Relaxed structures from a DFT study of Ga at the Σ3 (112)[1-10] symmetric tilt grain boundary in bcc Mo

They can include metastable forms and reference structures, such as a clean host or a free molecule. Learned potentials proposed many of the starting structures, and made any amorphous part.

A periodic cell (1 Ga and 119 Mo atoms), relaxed in r2SCAN with the first 18 atoms held:
120
Lattice="8.9117 0 0 4.4559 8.186 0 0 0 25.8702" pbc="T T T"
Mo 2.228 0.467 0
Mo 6.684 0.467 0
Mo 2.228 3.196 0
Mo 6.684 3.196 0
Mo 6.684 5.924 0
Mo 11.14 5.924 0
Mo 4.456 2.271 1.358
Mo 8.912 2.271 1.358
Mo 4.456 5 1.358
Mo 8.912 5 1.358
Mo 4.456 7.728 1.358
Mo 8.912 7.728 1.358
Mo 4.456 2.271 24.513
Mo 8.912 2.271 24.513
Mo 4.456 5 24.513
Mo 8.912 5 24.513
Mo 4.456 7.728 24.513
Mo 8.912 7.728 24.513
Mo 2.226 1.377 2.614
Mo 6.684 1.377 2.615
Mo 6.683 4.104 2.612
Mo 11.138 4.104 2.613
Mo 6.683 6.834 2.612
Mo 11.138 6.833 2.612
Mo 4.453 0.455 3.9
Mo 8.909 0.454 3.905
Mo 4.453 3.183 3.901
Mo 8.909 3.186 3.9
Mo 4.453 5.91 3.898
Mo 8.909 5.908 3.905
Mo 2.221 2.282 5.183
Mo 6.683 2.283 5.183
Mo 6.679 5.014 5.184
Mo 11.137 5.014 5.183
Mo 6.68 7.738 5.183
Mo 11.135 7.738 5.183
Mo 4.451 1.38 6.477
Mo 8.908 1.381 6.464
Mo 4.452 4.108 6.476
Mo 8.908 4.097 6.49
Mo 4.452 6.839 6.471
Mo 8.908 6.835 6.471
Mo 2.233 0.478 7.759
Mo 6.671 0.478 7.759
Mo 2.216 3.21 7.76
Mo 6.689 3.209 7.761
Mo 6.685 5.931 7.762
Mo 11.131 5.93 7.763
Mo 4.451 2.31 9.039
Mo 4.451 5.019 9.044
Mo 4.449 7.741 9.01
Mo 8.907 7.751 9.045
Mo 8.907 2.274 9.088
Mo 8.906 5.053 9.056
Mo 2.248 1.392 10.316
Mo 6.652 1.393 10.317
Mo 6.678 4.114 10.328
Mo 11.133 4.113 10.329
Mo 6.642 6.852 10.35
Mo 11.169 6.85 10.35
Mo 4.449 0.483 11.563
Ga 8.905 0.5 11.553
Mo 4.448 3.23 11.586
Mo 8.904 3.258 11.584
Mo 4.449 5.914 11.587
Mo 8.905 5.953 11.586
Mo 2.202 2.249 12.919
Mo 6.692 2.248 12.917
Mo 6.677 4.983 12.953
Mo 11.128 4.983 12.954
Mo 6.678 7.698 12.952
Mo 11.127 7.7 12.951
Mo 8.903 0.426 14.246
Mo 4.447 0.422 14.278
Mo 4.447 3.144 14.283
Mo 8.903 3.173 14.3
Mo 4.447 5.877 14.311
Mo 8.903 5.897 14.295
Mo 2.215 1.339 15.549
Mo 6.68 1.339 15.548
Mo 6.677 4.064 15.55
Mo 6.675 6.795 15.544
Mo 11.132 6.795 15.545
Mo 2.219 4.065 15.55
Mo 4.449 2.255 16.82
Mo 8.906 2.254 16.819
Mo 4.45 4.985 16.833
Mo 8.906 4.992 16.837
Mo 4.45 7.717 16.818
Mo 8.906 7.721 16.827
Mo 2.223 0.442 18.11
Mo 6.679 0.442 18.11
Mo 2.221 3.171 18.113
Mo 6.681 3.17 18.113
Mo 6.677 5.9 18.11
Mo 11.136 5.9 18.111
Mo 8.907 1.347 19.399
Mo 4.451 1.352 19.399
Mo 4.451 4.077 19.399
Mo 8.907 4.078 19.398
Mo 4.452 6.809 19.403
Mo 8.907 6.81 19.403
Mo 2.223 2.26 20.692
Mo 6.68 2.26 20.692
Mo 6.68 4.99 20.694
Mo 11.135 4.99 20.694
Mo 6.679 7.717 20.693
Mo 11.136 7.717 20.693
Mo 4.452 0.44 21.973
Mo 8.909 0.441 21.972
Mo 4.453 3.169 21.973
Mo 8.909 3.167 21.972
Mo 4.453 5.896 21.971
Mo 8.908 5.895 21.972
Mo 2.227 1.367 23.258
Mo 6.683 1.367 23.258
Mo 6.682 4.095 23.259
Mo 11.139 4.096 23.259
Mo 6.683 6.825 23.259
Mo 11.138 6.825 23.259

A periodic cell (1 Ga and 119 Mo atoms), relaxed in r2SCAN with the first 18 atoms held:
120
Lattice="8.9117 0 0 4.4559 8.186 0 0 0 25.8702" pbc="T T T"
Mo 2.228 0.467 0
Mo 6.684 0.467 0
Mo 2.228 3.196 0
Mo 6.684 3.196 0
Mo 6.684 5.924 0
Mo 11.14 5.924 0
Mo 4.456 2.271 1.358
Mo 8.912 2.271 1.358
Mo 4.456 5 1.358
Mo 8.912 5 1.358
Mo 4.456 7.728 1.358
Mo 8.912 7.728 1.358
Mo 4.456 2.271 24.513
Mo 8.912 2.271 24.513
Mo 4.456 5 24.513
Mo 8.912 5 24.513
Mo 4.456 7.728 24.513
Mo 8.912 7.728 24.513
Mo 2.227 1.367 2.617
Mo 6.683 1.371 2.614
Mo 6.683 4.099 2.613
Mo 11.139 4.1 2.615
Mo 6.683 6.825 2.611
Mo 11.139 6.825 2.619
Mo 4.453 0.443 3.902
Mo 8.911 0.443 3.901
Mo 4.451 3.173 3.899
Mo 8.913 3.173 3.899
Mo 4.456 5.905 3.899
Mo 8.908 5.904 3.899
Mo 2.225 2.265 5.171
Mo 6.681 2.264 5.184
Mo 6.681 4.992 5.186
Mo 11.137 4.984 5.193
Mo 6.682 7.723 5.185
Mo 11.136 7.72 5.179
Mo 4.462 1.358 6.465
Mo 8.901 1.358 6.465
Mo 4.445 4.092 6.465
Mo 8.917 4.092 6.465
Mo 4.449 6.811 6.47
Mo 8.914 6.81 6.47
Mo 2.224 0.44 7.724
Mo 6.682 0.436 7.759
Mo 2.226 3.157 7.788
Mo 6.681 3.179 7.76
Mo 6.681 5.894 7.762
Mo 11.137 5.93 7.77
Mo 4.483 2.279 9.018
Mo 8.878 2.279 9.018
Mo 4.454 4.998 9.037
Mo 8.907 4.997 9.037
Mo 4.484 7.743 9.062
Mo 8.876 7.744 9.062
Ga 2.224 1.347 10.329
Mo 6.679 1.335 10.322
Mo 6.679 4.065 10.332
Mo 11.134 4.104 10.312
Mo 6.679 6.764 10.324
Mo 11.135 6.791 10.326
Mo 4.475 0.413 11.597
Mo 8.879 0.412 11.594
Mo 4.421 3.138 11.556
Mo 8.934 3.136 11.557
Mo 4.446 5.886 11.586
Mo 8.909 5.887 11.585
Mo 2.221 2.277 12.945
Mo 6.676 2.265 12.934
Mo 6.675 4.968 12.928
Mo 11.131 4.991 12.938
Mo 6.675 7.72 12.909
Mo 11.133 7.715 12.932
Mo 4.448 0.477 14.295
Mo 8.906 0.478 14.294
Mo 4.448 3.205 14.289
Mo 8.905 3.207 14.288
Mo 4.448 5.93 14.293
Mo 8.905 5.931 14.293
Mo 2.222 1.368 15.543
Mo 6.678 1.368 15.537
Mo 6.678 4.095 15.545
Mo 11.134 4.096 15.546
Mo 6.677 6.832 15.532
Mo 11.134 6.827 15.548
Mo 4.451 2.295 16.829
Mo 8.908 2.295 16.83
Mo 4.454 5.025 16.829
Mo 8.905 5.024 16.828
Mo 4.452 7.753 16.829
Mo 8.906 7.753 16.829
Mo 2.224 0.467 18.108
Mo 6.68 0.467 18.11
Mo 2.224 3.195 18.109
Mo 6.68 3.196 18.11
Mo 6.68 5.925 18.111
Mo 11.136 5.924 18.111
Mo 4.452 1.372 19.402
Mo 8.909 1.372 19.403
Mo 4.453 4.101 19.401
Mo 8.908 4.103 19.402
Mo 4.453 6.83 19.402
Mo 8.908 6.829 19.401
Mo 2.225 2.277 20.691
Mo 6.681 2.278 20.692
Mo 6.681 5.007 20.691
Mo 11.137 5.006 20.692
Mo 6.681 7.735 20.691
Mo 11.136 7.735 20.692
Mo 4.454 0.452 21.971
Mo 8.91 0.452 21.972
Mo 4.454 3.181 21.972
Mo 8.909 3.181 21.972
Mo 4.454 5.909 21.971
Mo 8.91 5.909 21.972
Mo 2.227 1.374 23.258
Mo 6.683 1.373 23.259
Mo 6.683 4.102 23.259
Mo 11.139 4.102 23.259
Mo 6.684 6.83 23.259
Mo 11.139 6.831 23.259

A periodic cell (1 Ga and 119 Mo atoms), relaxed in r2SCAN with the first 18 atoms held:
120
Lattice="8.9117 0 0 4.4559 8.186 0 0 0 25.8702" pbc="T T T"
Mo 2.228 0.467 0
Mo 6.684 0.467 0
Mo 2.228 3.196 0
Mo 6.684 3.196 0
Mo 6.684 5.924 0
Mo 11.14 5.924 0
Mo 4.456 2.271 1.358
Mo 8.912 2.271 1.358
Mo 4.456 5 1.358
Mo 8.912 5 1.358
Mo 4.456 7.728 1.358
Mo 8.912 7.728 1.358
Mo 4.456 2.271 24.513
Mo 8.912 2.271 24.513
Mo 4.456 5 24.513
Mo 8.912 5 24.513
Mo 4.456 7.728 24.513
Mo 8.912 7.728 24.513
Mo 2.228 1.373 2.613
Mo 6.683 1.372 2.613
Mo 6.682 4.101 2.612
Mo 11.139 4.101 2.612
Mo 6.683 6.83 2.613
Mo 11.139 6.829 2.612
Mo 4.454 0.449 3.898
Mo 8.909 0.448 3.897
Mo 4.454 3.177 3.9
Mo 8.91 3.177 3.899
Mo 4.452 5.905 3.899
Mo 8.91 5.904 3.898
Mo 2.223 2.27 5.18
Mo 6.68 2.273 5.181
Mo 6.68 5 5.18
Mo 11.136 5.003 5.181
Mo 6.68 7.727 5.178
Mo 11.136 7.728 5.183
Mo 4.453 1.367 6.473
Mo 8.908 1.367 6.472
Mo 4.451 4.096 6.47
Mo 8.91 4.097 6.47
Mo 4.455 6.828 6.47
Mo 8.906 6.827 6.47
Mo 2.225 0.461 7.756
Mo 6.681 0.46 7.759
Mo 2.225 3.191 7.757
Mo 6.68 3.19 7.766
Mo 6.681 5.916 7.766
Mo 11.136 5.915 7.774
Mo 4.458 2.285 9.035
Mo 8.901 2.284 9.034
Mo 4.446 5.017 9.038
Mo 8.913 5.016 9.038
Mo 4.451 7.742 9.047
Mo 8.907 7.743 9.047
Mo 2.22 1.362 10.311
Mo 6.678 1.358 10.333
Mo 2.222 4.075 10.332
Mo 6.678 4.086 10.329
Mo 6.678 6.807 10.324
Mo 11.134 6.832 10.337
Mo 4.426 0.471 11.597
Mo 8.927 0.471 11.596
Mo 4.454 3.192 11.576
Mo 8.899 3.193 11.578
Mo 4.443 5.915 11.577
Mo 8.91 5.915 11.576
Ga 2.22 2.195 12.937
Mo 6.676 2.246 12.939
Mo 6.675 4.99 12.938
Mo 11.13 4.98 12.938
Mo 6.674 7.636 12.939
Mo 11.133 7.721 12.938
Mo 4.426 0.458 14.276
Mo 8.926 0.458 14.277
Mo 4.455 3.18 14.295
Mo 8.897 3.178 14.294
Mo 4.442 5.903 14.293
Mo 8.909 5.904 14.294
Mo 6.677 1.35 15.542
Mo 2.221 4.065 15.539
Mo 6.678 4.078 15.544
Mo 6.677 6.799 15.549
Mo 11.133 6.823 15.536
Mo 2.22 1.353 15.563
Mo 4.457 2.276 16.838
Mo 8.9 2.276 16.838
Mo 4.445 5.009 16.835
Mo 8.913 5.008 16.834
Mo 4.451 7.734 16.826
Mo 8.907 7.734 16.826
Mo 2.225 0.454 18.116
Mo 6.68 0.452 18.113
Mo 2.224 3.184 18.115
Mo 6.679 3.183 18.106
Mo 6.68 5.908 18.107
Mo 11.135 5.907 18.097
Mo 4.453 1.362 19.399
Mo 8.908 1.361 19.399
Mo 4.451 4.091 19.402
Mo 8.909 4.091 19.402
Mo 4.455 6.822 19.402
Mo 8.906 6.821 19.401
Mo 2.224 2.267 20.691
Mo 6.681 2.269 20.692
Mo 6.681 4.997 20.692
Mo 11.136 5 20.691
Mo 6.68 7.724 20.694
Mo 11.136 7.725 20.689
Mo 4.454 0.445 21.974
Mo 8.909 0.445 21.974
Mo 4.454 3.174 21.971
Mo 8.91 3.174 21.972
Mo 4.453 5.902 21.972
Mo 8.909 5.901 21.973
Mo 2.227 1.371 23.259
Mo 6.683 1.369 23.258
Mo 6.683 4.099 23.26
Mo 11.139 4.099 23.259
Mo 6.683 6.828 23.258
Mo 11.139 6.827 23.259

A slab (1 Ga and 119 Mo atoms), relaxed in r2SCAN with the first 18 atoms held:
120
Lattice="8.9117 0 0 4.4559 8.186 0 0 0 37.14" pbc="T T F"
Mo 4.454 2.361 16.59
Mo 8.91 2.361 16.59
Mo 4.454 5.09 16.59
Mo 8.91 5.09 16.59
Mo 4.454 7.818 16.59
Mo 8.91 7.818 16.59
Mo 2.226 0.507 17.919
Mo 6.682 0.507 17.919
Mo 2.226 3.236 17.919
Mo 6.682 3.236 17.919
Mo 6.682 5.965 17.919
Mo 11.138 5.965 17.919
Mo 4.454 2.205 19.281
Mo 8.91 2.205 19.281
Mo 4.454 4.934 19.281
Mo 8.91 4.934 19.281
Mo 4.454 7.663 19.281
Mo 8.91 7.663 19.281
Ga 8.906 0.47 6.41
Mo 4.452 0.479 6.514
Mo 4.449 3.181 6.511
Mo 8.906 3.22 6.529
Mo 4.451 5.857 6.534
Mo 8.907 6.016 6.521
Mo 2.249 1.442 7.603
Mo 6.653 1.442 7.605
Mo 6.701 4.143 7.592
Mo 11.113 4.143 7.592
Mo 6.621 6.897 7.57
Mo 11.194 6.897 7.57
Mo 4.452 2.388 8.887
Mo 8.909 2.356 8.851
Mo 4.453 5.088 8.879
Mo 8.908 5.153 8.862
Mo 8.908 7.845 8.882
Mo 4.451 7.818 8.956
Mo 2.226 0.55 10.165
Mo 6.679 0.55 10.165
Mo 2.214 3.276 10.166
Mo 6.691 3.277 10.167
Mo 6.688 5.998 10.154
Mo 11.129 5.998 10.153
Mo 4.453 1.442 11.479
Mo 8.909 1.453 11.498
Mo 4.453 4.177 11.482
Mo 8.909 4.17 11.469
Mo 4.453 6.911 11.473
Mo 8.909 6.907 11.488
Mo 6.681 7.798 12.75
Mo 11.137 7.798 12.75
Mo 2.221 2.342 12.753
Mo 6.684 2.343 12.753
Mo 6.678 5.077 12.755
Mo 11.14 5.076 12.755
Mo 4.454 0.537 14.036
Mo 8.909 0.53 14.03
Mo 4.453 3.264 14.034
Mo 8.909 3.27 14.036
Mo 4.454 5.991 14.04
Mo 8.909 5.991 14.032
Mo 2.226 1.452 15.311
Mo 6.683 1.451 15.311
Mo 6.682 4.179 15.314
Mo 11.137 4.179 15.313
Mo 6.683 6.91 15.315
Mo 11.136 6.909 15.315
Mo 2.226 1.327 20.534
Mo 6.683 1.326 20.534
Mo 2.227 4.056 20.534
Mo 6.683 4.056 20.534
Mo 6.683 6.784 20.534
Mo 11.138 6.784 20.534
Mo 4.455 0.4 21.832
Mo 8.911 0.4 21.833
Mo 4.456 3.128 21.832
Mo 8.911 3.128 21.832
Mo 4.456 5.857 21.832
Mo 8.912 5.858 21.833
Mo 2.228 2.23 23.103
Mo 6.684 2.23 23.103
Mo 6.684 4.958 23.103
Mo 11.14 4.959 23.103
Mo 6.684 7.687 23.104
Mo 11.14 7.687 23.103
Mo 4.457 1.307 24.397
Mo 8.913 1.307 24.397
Mo 4.457 4.036 24.397
Mo 8.913 4.036 24.397
Mo 4.457 6.764 24.398
Mo 8.913 6.764 24.397
Mo 2.229 0.413 25.661
Mo 6.685 0.413 25.661
Mo 2.229 3.141 25.661
Mo 6.685 3.141 25.661
Mo 6.685 5.87 25.661
Mo 11.141 5.87 25.661
Mo 4.457 2.24 26.988
Mo 8.913 2.24 26.988
Mo 4.457 4.969 26.989
Mo 8.913 4.969 26.988
Mo 4.457 7.698 26.988
Mo 8.913 7.698 26.988
Mo 2.23 1.358 28.266
Mo 6.685 1.358 28.266
Mo 2.23 4.086 28.266
Mo 6.685 4.086 28.266
Mo 6.685 6.815 28.266
Mo 11.141 6.815 28.266
Mo 4.457 0.374 29.558
Mo 8.913 0.374 29.558
Mo 4.457 3.103 29.558
Mo 8.913 3.103 29.558
Mo 4.457 5.831 29.558
Mo 8.913 5.831 29.558
Mo 2.23 2.179 30.636
Mo 6.686 2.179 30.636
Mo 6.686 4.908 30.636
Mo 11.142 4.908 30.635
Mo 6.686 7.637 30.636
Mo 11.141 7.636 30.636

A slab (1 Ga and 120 Mo atoms), relaxed in r2SCAN with the first 18 atoms held:
121
Lattice="8.9117 0 0 4.4559 8.186 0 0 0 37.14" pbc="T T F"
Mo 4.454 2.361 16.59
Mo 8.91 2.361 16.59
Mo 4.454 5.09 16.59
Mo 8.91 5.09 16.59
Mo 4.454 7.818 16.59
Mo 8.91 7.818 16.59
Mo 2.226 0.507 17.919
Mo 6.682 0.507 17.919
Mo 2.226 3.236 17.919
Mo 6.682 3.236 17.919
Mo 6.682 5.965 17.919
Mo 11.138 5.965 17.919
Mo 4.454 2.205 19.281
Mo 8.91 2.205 19.281
Mo 4.454 4.934 19.281
Mo 8.91 4.934 19.281
Mo 4.454 7.663 19.281
Mo 8.91 7.663 19.281
Mo 4.452 0.483 6.511
Mo 8.908 0.483 6.511
Mo 4.452 3.212 6.511
Mo 8.908 3.212 6.511
Mo 4.452 5.941 6.511
Mo 8.908 5.941 6.511
Mo 2.225 1.408 7.586
Mo 6.68 1.408 7.586
Mo 6.68 4.136 7.586
Mo 11.136 4.137 7.585
Mo 6.68 6.865 7.586
Mo 11.136 6.865 7.585
Mo 4.454 2.393 8.878
Mo 8.91 2.393 8.879
Mo 4.454 5.122 8.879
Mo 8.91 5.122 8.879
Mo 4.454 7.851 8.878
Mo 8.91 7.851 8.878
Mo 2.227 0.547 10.158
Mo 6.682 0.547 10.158
Mo 2.227 3.276 10.158
Mo 6.682 3.276 10.158
Mo 6.682 6.005 10.158
Mo 11.138 6.005 10.158
Mo 4.454 1.451 11.486
Mo 8.91 1.451 11.486
Mo 4.454 4.18 11.486
Mo 8.91 4.18 11.486
Mo 4.454 6.908 11.486
Mo 8.91 6.908 11.486
Mo 2.226 2.342 12.752
Mo 6.682 2.342 12.752
Mo 6.682 5.07 12.752
Mo 11.138 5.07 12.752
Mo 6.682 7.799 12.752
Mo 11.138 7.799 12.752
Mo 4.454 0.536 14.035
Mo 8.91 0.536 14.034
Mo 4.454 3.265 14.035
Mo 8.91 3.265 14.035
Mo 4.454 5.994 14.034
Mo 8.91 5.994 14.034
Mo 2.226 1.452 15.311
Mo 6.682 1.452 15.311
Mo 6.682 4.18 15.311
Mo 11.138 4.18 15.311
Mo 6.682 6.909 15.311
Mo 11.138 6.909 15.311
Mo 2.227 1.325 20.534
Mo 6.681 1.325 20.533
Mo 2.226 4.056 20.535
Mo 6.681 4.057 20.535
Mo 6.682 6.784 20.532
Mo 11.137 6.784 20.532
Mo 4.454 0.398 21.83
Mo 8.91 0.397 21.828
Mo 4.454 3.126 21.831
Mo 8.91 3.126 21.829
Mo 4.453 5.857 21.83
Mo 8.91 5.857 21.831
Mo 2.225 2.228 23.101
Mo 6.683 2.228 23.101
Mo 6.683 4.955 23.096
Mo 11.137 4.955 23.097
Mo 6.682 7.685 23.104
Mo 11.138 7.686 23.105
Mo 4.454 1.304 24.398
Mo 8.911 1.31 24.397
Mo 4.454 4.032 24.397
Mo 8.91 4.037 24.397
Mo 4.454 6.761 24.392
Mo 8.91 6.764 24.399
Mo 2.226 0.413 25.661
Mo 6.681 0.413 25.661
Mo 2.226 3.141 25.662
Mo 6.683 3.141 25.662
Mo 6.688 5.869 25.669
Mo 11.132 5.869 25.669
Mo 4.454 2.23 26.994
Mo 8.909 2.242 26.98
Mo 4.453 4.961 26.984
Mo 8.91 4.96 26.996
Mo 4.454 7.684 26.97
Mo 8.91 7.691 27
Mo 2.228 1.353 28.256
Mo 6.679 1.352 28.256
Mo 2.224 4.083 28.266
Mo 6.683 4.083 28.266
Mo 6.694 6.802 28.253
Mo 11.126 6.802 28.253
Mo 8.909 0.329 29.463
Mo 4.452 5.806 29.532
Mo 4.453 0.362 29.588
Mo 4.453 3.099 29.551
Mo 8.909 3.117 29.595
Mo 8.909 5.846 29.573
Mo 6.659 4.922 30.64
Mo 11.159 4.923 30.641
Mo 2.216 2.175 30.663
Mo 6.688 2.174 30.663
Mo 6.623 7.673 30.672
Mo 11.195 7.672 30.673
Ga 8.908 1.28 31.891
